Computed values

According to MS2, L12 TiRh3 (+3% uniaxial deformation along [111], cell otherwise fixed) has a D(E) averaged from about 0.2 eV below to about 0.2 eV above EF of 0.809 states/eV per atom and a mean carrier speed at the Fermi energy of 4.266 10⁵ m/s. At the AM05 level, In2 Ni3 Sn1 (P6/mmm, hexagonal) shows a D(E) averaged from about 0.2 eV below to about 0.2 eV above EF of 0.537 states/eV per atom. According to AM05, C1 O1 Zr2 (R-3m, rhombohedral) (+1% uniaxial deformation along [0001], cell otherwise fixed) has a D(E) averaged from about 0.2 eV below to about 0.2 eV above EF of 0.296 states/eV per atom, a mean carrier speed at the Fermi energy of 6.673 10⁵ m/s, a total energy per atom referenced to zero strain of 1.014 meV atom⁻¹ and a uniaxial normal stress (compression negative) of 3.150 GPa. According to r2SCAN+rVV10, ordered Zr2Ge0.5Si0.5 (I422, tetragonal) (-4.5% (100) biaxial strain, out-of-plane dimension fixed) has a D(E) averaged from about 0.2 eV below to about 0.2 eV above EF of 0.405 states/eV per atom, a total energy per atom referenced to zero strain of 88.46 meV atom⁻¹ and a half-trace of the in-plane stress tensor (compression negative) of -17.77 GPa. At the MS-PBEl level, Al3 Ir1 Rh2 (P4/mmm, tetragonal) shows a D(E) averaged from about 0.2 eV below to about 0.2 eV above EF of 0.253 states/eV per atom. According to r2SCAN, hexagonal hafnium diboride (biaxial ε∥ = +1.5%, (10-10) plane) has a D(E) averaged from about 0.2 eV below to about 0.2 eV above EF of 0.092 states/eV per atom, a total energy per atom referenced to zero strain of 8.481 meV atom⁻¹ and a half-trace of the in-plane stress tensor (compression negative) of 8.922 GPa. At the PBEsol level, NiCr (Pmma) shows a D(E) averaged from about 0.2 eV below to about 0.2 eV above EF of 1.093 states/eV per atom and a mean carrier speed at the Fermi energy of 2.122 10⁵ m/s. According to HSE06, MgSn2ZnTe4 (C2/m) has a D(E) averaged from about 0.2 eV below to about 0.2 eV above EF of 0.104 states/eV per atom.